According to optB88-vdW//r²SCAN+rVV10, the reaction Mo(NMe2)4 → C8H23MoN4* + H* (by C-H scission; Mo(NMe2)4 = tetrakis(dimethylamido)molybdenum) at a full inhibitor layer of acetic acid (bound by AcOH → C2H3O* + O* + ½ H2; 3.9 per nm²) on bare Mo(110) (1.54 nm² cell) (remark: not checked against measurements; an unconfirmed saddle) has a ΔE‡ relative to the separated reactants of -0.11 eV and a change in transition-state energy on inhibition, inhibited minus uninhibited, most favourable site on each surface of 3.31 eV. According to r²SCAN+rVV10 with HSE06 band edges, substitutional Ta on the Ge site in α-GeTe (using elemental reference phases for the atomic chemical potentials) (remark: not checked against measurements) has an energy of defect formation with the Fermi level at the gap centre of 1.11 eV and a q minimizing the formation energy E_f(q) at E_F = E_g/2 above the VBM of 1 e. At the ωB97M-V/SMD//B3LYP-D4 level, the first intermediate in the aqueous cleavage of the Si-O bond of Si(OH)F2-OSiH3 (a cluster model of SiO2) by acid hydrolysis with H3O⁺ (3 further explicit waters, etchant at 1 mol/L, associative path; at this point: adduct) shows a Wiberg bond index of the Si–O bond to the leaving group of 0.71, an IAO charge on the central Si atom of 2.00 e and a leaving O atom charge (IAO) of -1.03 e. According to RPBE//rev-vdW-DF2, cyclic CH2CH2CH2CH2CH adsorbed on Al-terminated Al3Ta(110) (remark: the same calculation in rev-vdW-DF2 missed its lab check) has a reaction energy of formation from gaseous CH4 and gaseous H2 of 4.93 eV.